At the r2SCAN level, monoclinic Pb3 Se4 Sn3 Te2 (C2/m) (under +4.5% shear between [010] and [001]) shows an average nearest-neighbor distance ⟨d$_{NN}$⟩ of 3.067 Å, a shortest Pb–neighbor distance in the first coordination shell of 3.018 Å and a maximum first-shell bond length around lead of 3.178 Å.